Relaxed structures from a DFT study of Sb on Si's site near the interface of pseudomorphic Si0.75Ge0.25 on Si(001)

They can include metastable forms and reference structures, such as a clean host or a free molecule. Learned potentials proposed many of the starting structures, and made any amorphous part.

A periodic cell (Ge30SbSi209, charge -1), relaxed in r2SCAN:
240
Lattice="12.174 0 0 0 12.174 0 0 0 32.9198" pbc="T T T"
Si 7.915 0.599 0.685
Si 11.564 1.855 0.691
Si 3.039 3.033 0.709
Si 6.68 4.286 0.688
Ge 10.344 5.475 0.712
Si 1.83 6.685 0.708
Si 5.47 7.926 0.705
Ge 9.121 9.135 0.711
Ge 0.629 10.308 0.689
Si 4.27 11.565 0.713
Ge 0.014 0.026 2.083
Si 3.661 1.215 2.076
Ge 7.311 2.443 2.078
Si 10.97 3.634 2.101
Si 2.408 4.85 2.058
Si 6.106 6.108 2.052
Si 9.749 7.309 2.116
Si 1.23 8.479 2.105
Si 4.856 9.738 2.083
Si 8.473 10.978 2.084
Ge 4.25 5.497 3.433
Si 7.91 6.71 3.432
Si 1.867 0.61 3.459
Si 5.471 1.798 3.454
Si 9.165 3.031 3.468
Si 0.605 4.275 3.454
Si 11.58 7.893 3.469
Si 3.04 9.136 3.461
Si 6.671 10.354 3.454
Ge 10.308 11.569 3.489
Si 6.09 0.003 4.831
Ge 8.532 4.878 4.844
Si 0.004 6.077 4.847
Si 3.611 7.318 4.834
Si 7.294 8.517 4.781
Si 10.973 9.708 4.817
Si 2.467 10.974 4.816
Si 9.725 1.245 4.881
Ge 1.215 2.433 4.857
Ge 4.872 3.626 4.868
Si 7.893 0.644 6.208
Si 10.382 5.465 6.24
Si 1.822 6.682 6.215
Ge 5.48 7.885 6.196
Ge 9.134 9.083 6.189
Ge 0.621 10.364 6.21
Si 4.263 11.616 6.191
Si 11.542 1.823 6.255
Si 3.034 3.048 6.273
Si 6.709 4.253 6.254
Si -0.001 0.021 7.627
Si 3.659 1.223 7.608
Si 7.308 2.439 7.608
Si 10.966 3.647 7.618
Si 2.429 4.875 7.609
Si 6.083 6.053 7.612
Si 9.718 7.251 7.601
Si 1.209 8.497 7.571
Ge 4.883 9.786 7.588
Ge 8.544 10.982 7.597
Si 1.835 0.618 8.967
Si 5.482 1.852 8.967
Si 9.139 3.025 8.973
Si 0.616 4.264 8.984
Si 4.263 5.445 8.969
Si 7.906 6.651 8.96
Ge 11.547 7.922 8.98
Ge 3.005 9.147 8.986
Si 6.716 10.367 8.978
Si 10.378 11.575 9.011
Si 1.242 2.437 10.329
Si 8.506 4.839 10.323
Ge 7.33 8.52 10.348
Ge 6.121 0.028 10.368
Si 9.733 1.211 10.354
Si 4.868 3.647 10.361
Si 0.011 6.079 10.352
Ge 3.662 7.266 10.389
Si 10.954 9.763 10.399
Si 2.379 10.985 10.366
Ge 11.59 1.793 11.736
Si 3.042 3.02 11.718
Si 6.716 4.226 11.711
Ge 10.323 5.509 11.726
Si 1.786 6.704 11.749
Si 7.955 0.625 11.777
Si 5.506 7.91 11.754
Si 9.141 9.165 11.77
Si 0.608 10.346 11.759
Ge 4.223 11.578 11.754
Si 2.286 4.813 13.025
Si 6.257 6.108 13.031
Si 3.602 1.234 13.145
Si 7.325 2.445 13.123
Si 9.72 7.346 13.129
Si 1.239 8.532 13.119
Si 8.534 10.971 13.147
Ge 10.931 3.648 13.165
Ge 4.89 9.718 13.182
Si 0.007 12.134 13.157
Si 1.818 0.581 14.514
Ge 5.487 1.784 14.511
Si 9.084 3.063 14.54
Si 0.601 4.248 14.533
Sb 4.261 5.483 14.521
Si 7.954 6.712 14.536
Ge 11.563 7.959 14.511
Si 3.01 9.152 14.539
Si 6.745 10.351 14.548
Si 10.354 11.557 14.516
Ge 9.719 1.217 15.913
Ge 1.223 2.417 15.92
Si 8.521 4.88 15.909
Ge 0.011 6.083 15.929
Si 7.319 8.523 15.905
Si 10.943 9.777 15.927
Si 2.422 10.966 15.912
Si 6.094 12.13 15.933
Si 4.926 3.529 16.04
Si 3.601 7.452 16.034
Si 7.884 0.593 17.311
Si 11.554 1.829 17.322
Si 3.048 3.033 17.34
Si 6.735 4.273 17.319
Si 10.325 5.469 17.304
Si 5.509 7.943 17.306
Si 9.131 9.131 17.285
Si 0.601 10.363 17.284
Si 4.251 11.557 17.279
Si 1.823 6.708 17.352
Si 12.17 -0.001 18.664
Si 3.655 1.196 18.67
Si 7.313 2.429 18.67
Si 10.95 3.655 18.668
Si 2.444 4.871 18.68
Si 6.084 6.096 18.66
Si 9.735 7.308 18.652
Si 1.203 8.547 18.672
Si 4.869 9.753 18.666
Si 8.514 10.947 18.661
Si 1.822 0.605 20.027
Si 5.48 1.827 20.024
Si 9.134 3.039 20.034
Si 0.605 4.265 20.024
Si 4.268 5.485 20.032
Si 7.914 6.703 20.02
Si 11.554 7.919 20.024
Si 3.041 9.138 20.023
Si 6.695 10.353 20.03
Si 10.343 11.561 20.02
Si 6.09 0.005 21.388
Si 9.741 1.211 21.386
Si 1.216 2.436 21.381
Si 4.871 3.653 21.385
Si 8.519 4.872 21.379
Si 12.171 6.092 21.381
Si 3.648 7.311 21.385
Si 7.299 8.523 21.385
Si 10.947 9.74 21.386
Si 2.433 10.957 21.389
Si 7.914 0.609 22.746
Si 11.566 1.825 22.741
Si 3.041 3.048 22.74
Si 6.697 4.262 22.742
Si 10.345 5.481 22.738
Si 1.823 6.7 22.741
Si 5.475 7.916 22.744
Si 9.124 9.132 22.745
Si 0.604 10.348 22.742
Si 4.261 11.57 22.743
Si 12.172 0 24.102
Si 3.65 1.221 24.099
Si 7.305 2.436 24.102
Si 10.954 3.653 24.099
Si 2.431 4.872 24.098
Si 6.084 6.088 24.1
Si 9.736 7.304 24.101
Si 1.213 8.523 24.102
Si 4.868 9.742 24.1
Si 8.518 10.957 24.106
Si 1.825 0.612 25.459
Si 5.477 1.827 25.458
Si 9.13 3.044 25.46
Si 0.606 4.264 25.458
Si 4.258 5.479 25.457
Si 7.912 6.695 25.46
Si 11.562 7.914 25.461
Si 3.041 9.134 25.457
Si 6.692 10.349 25.462
Si 10.347 11.568 25.462
Si 6.082 0.001 26.818
Si 9.738 1.219 26.821
Si 1.216 2.438 26.818
Si 4.867 3.652 26.815
Si 8.518 4.867 26.818
Si 12.171 6.087 26.819
Si 3.65 7.306 26.813
Si 7.304 8.521 26.817
Si 10.955 9.74 26.819
Si 2.434 10.96 26.817
Si 7.909 0.609 28.176
Si 11.566 1.831 28.179
Si 3.044 3.046 28.175
Si 6.691 4.258 28.176
Si 10.344 5.475 28.176
Si 1.826 6.699 28.174
Si 5.477 7.91 28.171
Si 9.129 9.133 28.177
Si 0.61 10.35 28.174
Si 4.257 11.568 28.178
Si 0.003 0.002 29.534
Si 3.65 1.222 29.538
Si 7.297 2.432 29.538
Si 10.955 3.654 29.543
Si 2.435 4.874 29.532
Si 6.078 6.084 29.533
Si 9.732 7.301 29.531
Si 1.22 8.525 29.534
Si 4.871 9.735 29.527
Si 8.52 10.96 29.537
Si 1.827 0.61 30.897
Si 5.474 1.827 30.904
Si 9.123 3.04 30.895
Si 0.615 4.265 30.894
Si 4.256 5.48 30.901
Si 7.902 6.697 30.887
Si 11.563 7.908 30.881
Si 3.052 9.126 30.892
Si 6.691 10.35 30.891
Si 10.351 11.574 30.889
Si 8.495 4.866 32.239
Si 0.019 6.097 32.246
Si 7.275 8.515 32.242
Si 10.953 9.735 32.221
Si 2.472 10.96 32.241
Si 9.742 1.218 32.259
Si 1.22 2.438 32.255
Si 4.857 3.653 32.264
Si 3.649 7.304 32.267
Si 6.086 12.17 32.258

A periodic cell (Ge30SbSi209, net moment 1 μB), relaxed in r2SCAN:
240
Lattice="12.174 0 0 0 12.174 0 0 0 32.9198" pbc="T T T"
Si 7.915 0.599 0.686
Si 11.563 1.854 0.692
Si 3.038 3.032 0.71
Si 6.68 4.286 0.689
Ge 10.344 5.475 0.712
Si 1.83 6.685 0.708
Si 5.47 7.925 0.706
Ge 9.121 9.134 0.712
Ge 0.629 10.309 0.69
Si 4.269 11.565 0.713
Ge 0.013 0.025 2.084
Si 3.66 1.215 2.077
Ge 7.31 2.443 2.079
Si 10.969 3.634 2.102
Si 2.407 4.85 2.059
Si 6.105 6.108 2.053
Si 9.749 7.309 2.116
Si 1.23 8.48 2.105
Si 4.856 9.738 2.084
Si 8.473 10.978 2.084
Ge 4.249 5.496 3.434
Si 7.91 6.71 3.432
Si 1.865 0.609 3.46
Si 5.47 1.798 3.456
Si 9.163 3.031 3.469
Si 0.604 4.275 3.454
Si 11.58 7.894 3.469
Si 3.04 9.135 3.461
Si 6.67 10.353 3.454
Ge 10.307 11.568 3.49
Si 6.089 0.003 4.832
Ge 8.532 4.878 4.845
Si 0.004 6.077 4.848
Si 3.611 7.318 4.834
Si 7.293 8.517 4.782
Si 10.972 9.708 4.818
Si 2.466 10.973 4.817
Si 9.723 1.245 4.882
Ge 1.213 2.433 4.859
Ge 4.87 3.626 4.869
Si 7.891 0.644 6.21
Si 10.382 5.465 6.24
Si 1.821 6.682 6.216
Ge 5.479 7.885 6.196
Ge 9.132 9.083 6.189
Ge 0.619 10.364 6.21
Si 4.262 11.615 6.192
Si 11.54 1.823 6.256
Si 3.032 3.047 6.274
Si 6.708 4.252 6.253
Si 12.171 0.021 7.627
Si 3.657 1.223 7.609
Si 7.306 2.439 7.609
Si 10.964 3.648 7.62
Si 2.428 4.875 7.61
Si 6.082 6.053 7.612
Si 9.717 7.252 7.601
Si 1.208 8.498 7.572
Ge 4.883 9.786 7.588
Ge 8.543 10.982 7.598
Si 1.832 0.618 8.969
Si 5.479 1.851 8.968
Si 9.137 3.024 8.975
Si 0.614 4.264 8.985
Si 4.262 5.445 8.97
Si 7.905 6.651 8.96
Ge 11.545 7.923 8.98
Ge 3.005 9.147 8.987
Si 6.714 10.367 8.979
Si 10.376 11.575 9.012
Si 1.24 2.436 10.33
Si 8.505 4.84 10.325
Ge 7.33 8.52 10.347
Ge 6.119 0.028 10.368
Si 9.731 1.211 10.356
Si 4.866 3.647 10.362
Si 0.009 6.08 10.353
Ge 3.662 7.267 10.388
Si 10.953 9.762 10.4
Si 2.378 10.984 10.366
Ge 11.588 1.792 11.736
Si 3.041 3.018 11.718
Si 6.713 4.227 11.711
Ge 10.322 5.509 11.727
Si 1.786 6.703 11.749
Si 7.953 0.625 11.778
Si 5.504 7.911 11.752
Si 9.14 9.165 11.77
Si 0.607 10.346 11.76
Ge 4.222 11.578 11.753
Si 2.287 4.813 13.027
Si 6.254 6.111 13.034
Si 3.602 1.233 13.146
Si 7.324 2.446 13.124
Si 9.721 7.346 13.13
Si 1.238 8.532 13.12
Si 8.534 10.971 13.148
Ge 10.931 3.648 13.165
Ge 4.89 9.719 13.182
Si 0.006 12.134 13.158
Si 1.817 0.581 14.515
Ge 5.486 1.784 14.511
Si 9.084 3.062 14.54
Si 0.599 4.248 14.534
Sb 4.261 5.481 14.523
Si 7.953 6.712 14.538
Ge 11.562 7.959 14.512
Si 3.01 9.153 14.539
Si 6.744 10.351 14.548
Si 10.353 11.557 14.517
Ge 9.72 1.216 15.914
Ge 1.223 2.417 15.92
Si 8.521 4.88 15.909
Ge 0.011 6.083 15.929
Si 7.319 8.524 15.905
Si 10.943 9.777 15.927
Si 2.422 10.966 15.911
Si 6.094 12.13 15.933
Si 4.926 3.527 16.04
Si 3.604 7.451 16.031
Si 7.885 0.593 17.311
Si 11.554 1.829 17.322
Si 3.048 3.032 17.34
Si 6.735 4.272 17.32
Si 10.326 5.468 17.304
Si 5.511 7.943 17.306
Si 9.132 9.131 17.286
Si 0.602 10.362 17.284
Si 4.252 11.556 17.279
Si 1.824 6.707 17.35
Si 12.171 -0.001 18.664
Si 3.656 1.196 18.671
Si 7.314 2.428 18.671
Si 10.95 3.654 18.668
Si 2.446 4.871 18.681
Si 6.085 6.096 18.661
Si 9.737 7.308 18.652
Si 1.204 8.547 18.672
Si 4.87 9.754 18.667
Si 8.515 10.947 18.662
Si 1.823 0.604 20.027
Si 5.481 1.827 20.025
Si 9.134 3.039 20.034
Si 0.606 4.264 20.024
Si 4.269 5.484 20.033
Si 7.915 6.703 20.019
Si 11.556 7.918 20.024
Si 3.043 9.137 20.023
Si 6.696 10.353 20.03
Si 10.344 11.561 20.02
Si 6.09 0.005 21.388
Si 9.741 1.211 21.386
Si 1.217 2.436 21.381
Si 4.872 3.652 21.386
Si 8.519 4.872 21.38
Si -0.001 6.092 21.381
Si 3.65 7.311 21.385
Si 7.3 8.523 21.385
Si 10.949 9.74 21.385
Si 2.434 10.957 21.389
Si 7.915 0.609 22.746
Si 11.567 1.825 22.741
Si 3.042 3.047 22.74
Si 6.697 4.262 22.743
Si 10.346 5.48 22.738
Si 1.824 6.699 22.741
Si 5.476 7.915 22.744
Si 9.126 9.132 22.745
Si 0.605 10.347 22.742
Si 4.261 11.57 22.743
Si -0.001 0 24.102
Si 3.65 1.221 24.1
Si 7.306 2.436 24.102
Si 10.955 3.653 24.099
Si 2.432 4.872 24.099
Si 6.085 6.088 24.101
Si 9.738 7.304 24.101
Si 1.214 8.523 24.102
Si 4.869 9.742 24.101
Si 8.52 10.957 24.106
Si 1.825 0.612 25.459
Si 5.477 1.827 25.458
Si 9.131 3.044 25.46
Si 0.607 4.264 25.458
Si 4.259 5.479 25.457
Si 7.913 6.695 25.459
Si 11.563 7.914 25.461
Si 3.042 9.134 25.457
Si 6.693 10.348 25.462
Si 10.348 11.567 25.462
Si 6.083 0.001 26.818
Si 9.739 1.219 26.822
Si 1.216 2.438 26.818
Si 4.868 3.652 26.816
Si 8.519 4.867 26.819
Si 12.171 6.087 26.82
Si 3.65 7.306 26.813
Si 7.305 8.521 26.817
Si 10.956 9.74 26.819
Si 2.435 10.96 26.817
Si 7.909 0.609 28.176
Si 11.566 1.831 28.179
Si 3.044 3.046 28.176
Si 6.691 4.258 28.177
Si 10.344 5.475 28.176
Si 1.826 6.699 28.174
Si 5.478 7.91 28.171
Si 9.13 9.132 28.177
Si 0.61 10.35 28.175
Si 4.258 11.568 28.179
Si 0.004 0.002 29.534
Si 3.651 1.222 29.538
Si 7.298 2.432 29.538
Si 10.955 3.654 29.543
Si 2.436 4.874 29.533
Si 6.078 6.084 29.533
Si 9.733 7.301 29.531
Si 1.22 8.525 29.534
Si 4.871 9.735 29.528
Si 8.52 10.96 29.537
Si 1.827 0.61 30.897
Si 5.473 1.827 30.904
Si 9.123 3.04 30.896
Si 0.615 4.265 30.895
Si 4.256 5.48 30.901
Si 7.902 6.696 30.887
Si 11.563 7.909 30.881
Si 3.053 9.126 30.892
Si 6.691 10.349 30.891
Si 10.351 11.573 30.889
Si 8.495 4.866 32.239
Si 0.019 6.098 32.247
Si 7.275 8.515 32.243
Si 10.953 9.735 32.222
Si 2.472 10.961 32.241
Si 9.742 1.218 32.26
Si 1.219 2.438 32.256
Si 4.856 3.653 32.265
Si 3.649 7.304 32.267
Si 6.086 12.17 32.259

A periodic cell (Ge30SbSi209, charge +1), relaxed in r2SCAN:
240
Lattice="12.174 0 0 0 12.174 0 0 0 32.9198" pbc="T T T"
Si 7.914 0.599 0.687
Si 11.563 1.854 0.692
Si 3.038 3.032 0.71
Si 6.679 4.286 0.689
Ge 10.343 5.475 0.712
Si 1.829 6.685 0.708
Si 5.469 7.926 0.705
Ge 9.121 9.135 0.712
Ge 0.628 10.309 0.69
Si 4.269 11.565 0.713
Ge 0.013 0.026 2.083
Si 3.66 1.216 2.077
Ge 7.31 2.443 2.08
Si 10.969 3.634 2.101
Si 2.407 4.851 2.059
Si 6.105 6.108 2.053
Si 9.75 7.309 2.115
Si 1.23 8.481 2.104
Si 4.856 9.739 2.083
Si 8.473 10.978 2.084
Ge 4.249 5.497 3.434
Si 7.911 6.71 3.432
Si 1.865 0.609 3.46
Si 5.47 1.798 3.456
Si 9.163 3.031 3.469
Si 0.604 4.275 3.455
Si 11.58 7.894 3.469
Si 3.04 9.136 3.461
Si 6.67 10.354 3.454
Ge 10.308 11.569 3.49
Si 6.089 0.004 4.832
Ge 8.533 4.878 4.845
Si 0.005 6.078 4.848
Si 3.612 7.319 4.834
Si 7.294 8.519 4.781
Si 10.973 9.709 4.819
Si 2.466 10.974 4.817
Si 9.723 1.246 4.882
Ge 1.213 2.434 4.859
Ge 4.87 3.627 4.869
Si 7.89 0.644 6.21
Si 10.382 5.465 6.24
Si 1.822 6.683 6.216
Ge 5.48 7.886 6.194
Ge 9.133 9.084 6.188
Ge 0.619 10.364 6.21
Si 4.262 11.615 6.192
Si 11.54 1.823 6.256
Si 3.032 3.048 6.273
Si 6.709 4.253 6.252
Si 12.171 0.022 7.627
Si 3.657 1.224 7.609
Si 7.306 2.44 7.609
Si 10.964 3.648 7.619
Si 2.429 4.876 7.61
Si 6.083 6.055 7.611
Si 9.719 7.253 7.599
Si 1.209 8.499 7.572
Ge 4.884 9.786 7.588
Ge 8.544 10.982 7.596
Si 1.832 0.618 8.969
Si 5.479 1.851 8.969
Si 9.137 3.024 8.976
Si 0.614 4.265 8.986
Si 4.263 5.446 8.969
Si 7.905 6.652 8.96
Ge 11.546 7.924 8.98
Ge 3.007 9.147 8.986
Si 6.715 10.367 8.978
Si 10.377 11.575 9.012
Si 1.239 2.436 10.331
Si 8.506 4.841 10.325
Ge 7.331 8.521 10.346
Ge 6.119 0.028 10.367
Si 9.731 1.211 10.357
Si 4.866 3.648 10.361
Si 0.009 6.082 10.353
Ge 3.663 7.267 10.386
Si 10.955 9.763 10.399
Si 2.379 10.984 10.365
Ge 11.587 1.791 11.736
Si 3.042 3.017 11.717
Si 6.713 4.228 11.711
Ge 10.322 5.509 11.726
Si 1.787 6.703 11.749
Si 5.504 7.913 11.75
Si 7.952 0.625 11.778
Si 9.142 9.165 11.77
Si 0.608 10.347 11.76
Ge 4.223 11.579 11.751
Si 2.29 4.813 13.029
Si 6.253 6.114 13.036
Si 3.603 1.232 13.146
Si 7.325 2.446 13.124
Si 9.723 7.346 13.13
Si 1.238 8.532 13.122
Si 8.535 10.972 13.148
Ge 10.932 3.649 13.163
Ge 4.891 9.721 13.181
Si 0.006 12.135 13.158
Si 1.817 0.582 14.516
Ge 5.487 1.782 14.511
Si 9.087 3.061 14.54
Si 0.599 4.247 14.535
Sb 4.263 5.478 14.524
Si 7.954 6.712 14.539
Ge 11.563 7.958 14.512
Si 3.012 9.153 14.538
Si 6.743 10.352 14.547
Si 10.354 11.556 14.518
Ge 9.72 1.216 15.914
Ge 1.223 2.416 15.92
Si 8.522 4.878 15.908
Ge 0.01 6.083 15.928
Si 7.32 8.526 15.905
Si 10.945 9.776 15.928
Si 2.422 10.966 15.911
Si 6.094 12.129 15.933
Si 4.925 3.526 16.038
Si 3.608 7.448 16.026
Si 7.885 0.592 17.311
Si 11.553 1.827 17.322
Si 3.047 3.03 17.34
Si 6.735 4.27 17.319
Si 10.326 5.467 17.303
Si 1.825 6.705 17.348
Si 5.512 7.941 17.306
Si 9.133 9.131 17.286
Si 0.602 10.362 17.284
Si 4.252 11.555 17.28
Si 12.171 -0.001 18.665
Si 3.657 1.195 18.672
Si 7.314 2.427 18.672
Si 10.95 3.653 18.669
Si 2.446 4.87 18.681
Si 6.085 6.095 18.662
Si 9.737 7.307 18.652
Si 1.206 8.546 18.671
Si 4.87 9.753 18.669
Si 8.516 10.947 18.662
Si 1.823 0.603 20.026
Si 5.481 1.825 20.027
Si 9.134 3.038 20.034
Si 0.605 4.263 20.023
Si 4.269 5.482 20.033
Si 7.915 6.702 20.019
Si 11.557 7.916 20.023
Si 3.042 9.135 20.024
Si 6.696 10.352 20.03
Si 10.344 11.56 20.02
Si 6.09 0.003 21.389
Si 9.741 1.21 21.387
Si 1.217 2.434 21.381
Si 4.872 3.651 21.386
Si 8.519 4.871 21.38
Si -0.001 6.091 21.381
Si 3.65 7.309 21.385
Si 7.3 8.522 21.385
Si 10.95 9.739 21.385
Si 2.434 10.956 21.389
Si 7.915 0.608 22.747
Si 11.566 1.824 22.742
Si 3.041 3.046 22.74
Si 6.697 4.261 22.744
Si 10.346 5.479 22.738
Si 1.824 6.698 22.742
Si 5.476 7.914 22.744
Si 9.126 9.13 22.745
Si 0.605 10.346 22.742
Si 4.261 11.568 22.744
Si -0.001 -0.001 24.102
Si 3.65 1.22 24.101
Si 7.305 2.435 24.102
Si 10.955 3.652 24.099
Si 2.432 4.871 24.1
Si 6.085 6.087 24.102
Si 9.738 7.303 24.101
Si 1.214 8.522 24.102
Si 4.869 9.741 24.102
Si 8.52 10.956 24.106
Si 1.825 0.611 25.46
Si 5.477 1.826 25.458
Si 9.13 3.043 25.46
Si 0.606 4.263 25.458
Si 4.258 5.478 25.458
Si 7.912 6.694 25.459
Si 11.562 7.913 25.46
Si 3.041 9.133 25.458
Si 6.693 10.347 25.462
Si 10.347 11.566 25.463
Si 6.083 0 26.819
Si 9.738 1.219 26.822
Si 1.216 2.438 26.819
Si 4.868 3.652 26.816
Si 8.518 4.866 26.819
Si 12.171 6.087 26.82
Si 3.65 7.305 26.814
Si 7.305 8.52 26.818
Si 10.956 9.739 26.82
Si 2.434 10.959 26.817
Si 7.908 0.609 28.177
Si 11.566 1.83 28.18
Si 3.044 3.045 28.176
Si 6.691 4.258 28.177
Si 10.344 5.474 28.177
Si 1.826 6.698 28.175
Si 5.477 7.91 28.171
Si 9.129 9.132 28.178
Si 0.61 10.349 28.175
Si 4.258 11.567 28.178
Si 0.004 0.002 29.534
Si 3.651 1.221 29.538
Si 7.297 2.432 29.539
Si 10.955 3.653 29.544
Si 2.436 4.873 29.533
Si 6.078 6.084 29.533
Si 9.733 7.301 29.532
Si 1.22 8.525 29.534
Si 4.871 9.735 29.528
Si 8.52 10.959 29.537
Si 1.827 0.61 30.897
Si 5.473 1.827 30.905
Si 9.123 3.039 30.896
Si 0.615 4.265 30.895
Si 4.255 5.48 30.901
Si 7.902 6.696 30.887
Si 11.563 7.908 30.881
Si 3.053 9.126 30.892
Si 6.69 10.349 30.891
Si 10.35 11.573 30.889
Si 8.495 4.866 32.24
Si 0.018 6.098 32.247
Si 7.275 8.515 32.244
Si 10.953 9.735 32.223
Si 2.472 10.961 32.241
Si 9.742 1.218 32.261
Si 1.219 2.438 32.256
Si 4.856 3.654 32.265
Si 3.649 7.304 32.267
Si 6.086 12.171 32.259
